- YSc2InN4 [P4mm]: GW (G₀W₀@PBE) calculated minimum direct band gap 1.141 eV
- MgZnO2 [P3m1]: r2SCAN formation energy per atom -2.25 eV/atom
- CuSn5O6 [Pm, no. 6]: rSCAN (remark: doubtful: it includes the strain energy of another functional's geometry) formation energy per atom -1.29 eV/atom
- TiHfN [Pmn2_1, no. 31], biaxially strained by -1.2% in the (010) plane: PBEsol density of electronic states g(E) within roughly 0.2 eV on either side of the Fermi level 0.459 states/eV per atom, E_strain 3.476 meV per atom, direction-averaged in-plane stress σ_ip (positive for tension) -3.271 GPa
- MoWO6, two-dimensional crystal, uniaxial ε = -2.4% along the shortest lattice translation: MACE-MPA-0 (machine-learned potential) E_strain 5.052 meV per atom, uniaxial stress (tension positive) -3.646 N/m
- ZrTi3O8 [P-4m2]: LDA (remark: doubtful) hole conductivity effective mass (directional harmonic mean) 1.868 mₑ
- ScIn3O6 [R3, no. 146], biaxially strained by -0.75% in the (0001) plane: MACE-MPA-0+D3(BJ) (machine-learned potential) E_strain 1.371 meV per atom, direction-averaged in-plane stress σ_ip (positive for tension) -2.299 GPa
- GaScCu2O4 [P-3m1, no. 164]: rSCAN average electron effective mass 0.48 mₑ
- Hf3Si3N8 [P-6, no. 174]: MACE-MPA-0 (machine-learned potential) compression modulus 140 GPa
- pyrite-type PtAs2: r2SCAN lowest zone-centre optic mode frequency (negative when imaginary) 106.5 cm^-1
- CoNiCu [P3m1], -0.75% biaxial strain in the (10-10) plane: LDA density of electronic states g(E) within roughly 0.2 eV on either side of the Fermi level 1.036 states/eV per atom, average Fermi velocity 2.991 10⁵ m/s, near-E_F spin polarization -62.73 %, maximum spin magnetic moment on a single atom 1.420 Bohr magnetons, E_strain 1.598 meV per atom, direction-averaged in-plane stress σ_ip (positive for tension) -3.167 GPa
- H4MgZnO4 [C2/m]: SevenNet-l3i5+D3(BJ) (machine-learned potential) compression modulus 60 GPa
- WS3 [Pm-3m], +1.5% biaxial strain in the (001) plane: HSE06 calculated E_g 0.00 eV
- NiCoMn2 [P4/mmm, no. 123], +1.2% [100]/[001] shear strain: MACE-MPA-0 (machine-learned potential) E_strain 0.704 meV per atom, shearing stress (τ) 1.529 GPa
- AlIn3N4 [Cm, no. 8], biaxially strained by -1.5% in the (001) plane: TPSS E_strain 4.990 meV per atom, direction-averaged in-plane stress σ_ip (positive for tension) -3.421 GPa
- NiCo3Si8 [C2/m, no. 12], +1% [010] uniaxial strain: GFN1-xTB (tight binding) average volume per atom 13.9 Å³ per atom